Computed values

- perovskite-phase CaTiO3 with Y occupying 2 of the Ca sites and Al occupying 2 of the Ti sites in 8 formula units, one quasi-random cell, stress-free: DFT-PBEsol (remark: not checked against measurements; the perovskite cell's tilts and polarity may come from its cation order) formation energy relative to 0.75 perovskite CaTiO3 + 0.25 perovskite YAlO3 37.5 meV per formula unit